At the GGA-PBEsol level, an I-on-Se substitution (I_Se) (next to 3 W) in ordered W₀.₅Mo₀.₅SeTe (space group P3m1) (sublattice concentration 1/8) (remark: doubtful: it includes the strain energy of another functional's geometry) shows a substitution energy E_sub of 1.65 eV. According to PET-OMAD-S+D3(BJ) (machine-learned potential), a P-on-Se substitution (P_Se) in TeSe (space group P3₂21) (doped at 1 in 12, biaxially strained by +1.6% in the (0001) plane) (remark: doubtful: it relaxed to a cell whose proportions differ from the given one's by over 8%) has a substitution energy E_sub of 0.25 eV. According to GGA-PBE, an Al-on-Si substitution (Al_Si) (site 2 of 4) in SiO₂ (space group P1) (sublattice concentration 1/8) (remark: doubtful: it includes the strain energy of another functional's geometry) has a substitution energy E_sub of 2.06 eV. At the r²SCAN level, a Cu-on-Zn substitution (Cu_Zn) in cubic perovskite KZnF₃ (space group Pm3̄m) (sublattice concentration 1/8) shows a substitution energy E_sub of 2.68 eV. At the GGA-PBE level, a Pt-on-Co substitution (Pt_Co) in CoNiSi₄ (space group R3̄m) (sublattice concentration 1/4) shows a substitution energy E_sub of 0.52 eV. According to PBEsol+D3(BJ), a Ba-on-Cs substitution (Ba_Cs) in CsCd₄As₃ (space group P4/mmm) (sublattice concentration 1/4) (remark: doubtful: it includes the strain energy of another functional's geometry) has a substitution energy E_sub of -0.78 eV. According to BLYP, a Ge-on-Al substitution (Ge_Al) in GaAlO₃ (space group R3c) (sublattice concentration 1/8) (remark: doubtful: it includes the strain energy of another functional's geometry) has a substitution energy E_sub of 6.61 eV. At the DFT-LDA level, a Sn-on-Hf substitution (Sn_Hf) in HfC (space group P6₃/mmc) (sublattice concentration 1/16) (remark: doubtful: it includes the strain energy of another functional's geometry) shows a substitution energy E_sub of 4.22 eV. At the PET-OMAD-S (machine-learned potential) level, a C-on-N substitution (C_N) in Ga₄PN₃ (space group P4̄3m) (sublattice concentration 1/12) shows a substitution energy E_sub of 2.62 eV. At the GGA-PBEsol level, an In-on-Al substitution (In_Al) in CoAlO₃ (space group R3̄) (sublattice concentration 1/8) shows a substitution energy E_sub of 4.59 eV. According to r²SCAN, Bi substituting for Ru in RuTe2 (space group Pa-3) (1 in 8) (remark: doubtful: it includes the strain energy of another functional's geometry) has a substitution energy E_sub of 2.75 eV. At the WC level, a Sn-on-In substitution (Sn_In) in ordered In₀.₅Al₀.₅P₀.₅As₀.₅ (space group R3m) (sublattice concentration 1/7) (remark: doubtful: it includes the strain energy of another functional's geometry) shows a substitution energy E_sub of 1.14 eV. According to PET-OMat-S (machine-learned potential), a Zn-on-In substitution (Zn_In) in InSb (space group P3m1) (sublattice concentration 1/18) has a substitution energy E_sub of 0.26 eV. According to LAK, a N-on-P substitution (N_P) (next to 4 Ga) in InGa₂P₂As (space group P3m1) (sublattice concentration 1/8) (remark: doubtful: it includes the strain energy of another functional's geometry) has a substitution energy E_sub of 1.87 eV. At the r2SCAN+D3(BJ) level, a C-on-N substitution (C_N) in Sr₂NCl (space group R3̄m) (doped at 1 in 7, biaxially strained by +1% in the (0001) plane) (remark: doubtful: it includes the strain energy of another functional's geometry) shows a substitution energy E_sub of 3.87 eV. According to r²SCAN, a Sn-on-Bi substitution (Sn_Bi) in In₂GaP₂Bi (space group P3m1) (sublattice concentration 1/4) (remark: doubtful) has a substitution energy E_sub of 0.05 eV. At the vdW-DF-C09 level, a Fe-on-Mo substitution (Fe_Mo) in ordered W₀.₅Mo₀.₅Te₂ (space group P6̄m2) (sublattice concentration 1/4) (remark: doubtful: it includes the strain energy of another functional's geometry) shows a substitution energy E_sub of 1.58 eV. According to PET-OMat-S (machine-learned potential), a Mg-on-Co substitution (Mg_Co) in a sheet of NbCoTe₂ (sublattice concentration 1/8) has a substitution energy E_sub of 0.09 eV. At the PET-MAD-S 1.6 (machine-learned potential) level, a Sb-on-In substitution (Sb_In) (next to 6 Te) in In₄Te₃ (space group R3̄m) (sublattice concentration 1/16) shows a substitution energy E_sub of 0.67 eV. According to DFT-LDA, Li substituting for Cu in CuS (space group P42/mmc) (1 in 16) (remark: doubtful: it includes the strain energy of another functional's geometry) has a substitution energy E_sub of -1.55 eV. At the GGA-PBEsol level, Mg substituting for Si (site 3 of 5) in Sn3Si5 (space group P3m1) (1 in 20) (remark: doubtful: it includes the strain energy of another functional's geometry) shows a substitution energy E_sub of 1.07 eV. At the GGA-PBEsol level, an Al-on-Sn substitution (Al_Sn) in tetragonal rutile SnO₂ (sublattice concentration 1/8) shows a substitution energy E_sub of -1.15 eV. At the r²SCAN level, a Bi-on-Te substitution (Bi_Te) in hexagonal ZnTe (space group P6₃mc) (sublattice concentration 1/18) (remark: doubtful: it includes the strain energy of another functional's geometry) shows a substitution energy E_sub of 2.16 eV. At the PET-OMat-S (machine-learned potential) level, a Sn-on-Al substitution (Sn_Al) in InAlO₃ (space group R3c) (sublattice concentration 1/8) shows a substitution energy E_sub of 4.82 eV.